Calculated properties

DFT-PBEsol run on Hf10MoWCu4 intermetallic (Cmmm) finished: energy of formation = -0.01 eV/atom